DFT results

Q: What does r2SCAN, with HSE06's ε∞ give for CaMgMn2O4 (space group Pmn2_1)?
A: The piezoelectric voltage coefficient g33 along the direction of its maximum is 228.9 mV m/N, the maximum electromechanical coupling coefficient k_t² is 16.2 %, the maximum thickness-shear mode (TSM) coupling k² is 32.2 % and the maximum energy harvesting figure of merit e31,f²/ε is 31.8 GPa.